First-principles data

Within LDA, Sc2GeN (P63/mmc) is found to have a heat of formation of -1.6 eV atom⁻¹.

Cs2ThBr2I4 (C2/m) was studied in r²SCAN, where its heat of formation equals -2.0 eV atom⁻¹.

Within PBEsol, Li2PbGeS4 (I-42m) is found to have a heat of formation of -0.9 eV atom⁻¹.

Within HSE06, MgNi3Ag2 (P-3m1) is found to have a heat of formation of 0.2 eV atom⁻¹.

AgGaSn (Fmmm) was studied in LDA (remark: doubtful: it includes the strain energy of another functional's geometry), where its heat of formation equals 0.0 eV atom⁻¹.

Within N12, TaIrNiAl (R3m) is found to have a heat of formation of -0.6 eV atom⁻¹.

Within r2SCAN+rVV10, MgSiP2O8 (C2/m) is found to have a heat of formation of -2.7 eV atom⁻¹.

Within r²SCAN, Ir7Cd (Fm-3m) is found to have a heat of formation of 0.1 eV atom⁻¹.